Computed values

Task: estimate the HSE06+D3 result for a sheet of In₂S₂Se (R3̄m, no. 166) (1 monolayer).
Answer: ionization energy 7.07 eV